Simulation summary

formula & symmetry & system & functional & result \\
\hline
NiAu3 & P4/mmm & neutral Au vacancy (13-fold site), 32-atom cell, Au-rich & PBEsol & E$_{form}$ 1.35 eV \\
Ca$_{6}$S$_{5}$ & C2/m, No. 12 & (010)-oriented surface, film thickness 17.9 Å & SOGGA & γ$_{surf}$ 0.98 J/m² \\
CoGa$_{4}$Ru$_{2}$Sc & R$\bar{3}$m, No. 166 & (11$\bar{2}$0)-oriented surface, film thickness 4.2 Å & r²SCAN+rVV10 & D(E) averaged from about 0.2 eV below to about 0.2 eV above E$_{F}$ 0.481 states/eV per atom; near-E$_{F}$ spin polarization -6.61 %; highest spin moment of any atom 1.852 Bohr magnetons \\
ordered NbAs$_{0.5}$P$_{0.5}$ & P1, No. 1 & molybdenum substituting for niobium (site 1 of 4), 1/12 substitution & r2SCAN & substitution energy 1.02 eV \\